DFT results

At the GGA-PBEsol level, Hf5ZrN6 (space group P2/m, monoclinic) (+2.25% shear strain between [010] and [001]) shows a mean density of states in a window of roughly ±0.4 eV centred on EF of 0.290 states/eV per atom, an energy relative to the unstrained structure of 3.806 meV atom⁻¹ and a shear stress τ of 4.794 GPa.